First-principles data

- a-In–Ga–Zn–O with cation ratio In:Ga:Zn = 5:1:6, O atom (bonded to 2 In and 1 Zn; 3.42 Å from the defect) at interstitial H (charge +1; as a hydroxyl; nearest metals Zn at 2.4 Å, Zn at 2.5 Å, In at 2.5 Å, Zn at 2.5 Å and Ga at 2.6 Å): DFT (r2SCAN) (remark: not checked against measurements; a learned potential made the glass; without the cell's charged background, about 0.2 eV higher per unit of positive charge; with the core hole its sign may differ) O 1s binding energy shift in the initial-state approximation, relative to the O mean in the pristine film -0.29 eV, initial-state O 1s core-level binding energy shift relative to the same atom in the defect-free structure 0.10 eV